formula; space group; theory; result
KFeAsF6; C2; HSE06; theoretical minimum direct band gap 4.14 eV
Y2MgPt4Al3; P-4m2, tetragonal; r2SCAN; "N(EF) including spin-orbit coupling 0.46 per eV per atom; cohesive energy with SOC 5.24 eV/atom"